DFT results

La2Pd4Pt2Ga (space group C2/m, monoclinic)
functional: vdW-DF3-opt2
electronic DOS in a window of about ±0.2 eV centered on the Fermi energy: 0.388 states/eV per atom

Lu6TeO12 (space group R-3)
functional: HSE06
calculated bandgap energy: 4.62 eV